## B2 MgAg [Pm-3m], (110) surface
r2SCAN results
work function: 4.09 eV

## triclinic Fe<sub>4</sub>Ni<sub>3</sub> (221) [P-1, triclinic]
r2SCAN results
work function: 4.89 eV

## rhombohedral Ba<sub>4</sub>InSnSb<sub>2</sub>O<sub>12</sub> (11-26) [R-3m, rhombohedral]
PBEsol results
work function: 3.53 eV

## tetragonal CdCrTe<sub>2</sub> (102) [I-42d, tetragonal]
r2SCAN results
work function: 4.95 eV

## monoclinic LiCo<sub>3</sub>Ni<sub>4</sub>Si<sub>14</sub> (112) [C2/m, monoclinic], ISPIN = 1
r2SCAN results
work function: 4.53 eV

## orthorhombic Th<sub>2</sub>As<sub>3</sub>S (001) [Pmma, orthorhombic]
r2SCAN+rVV10 results
work function: 4.62 eV

## orthorhombic LiCu<sub>2</sub>Sn (101) [Pmmn, orthorhombic]
r2SCAN results
work function: 3.42 eV

## orthorhombic Ti<sub>3</sub>Mo (100) [Immm, orthorhombic]
r2SCAN results
work function: 4.43 eV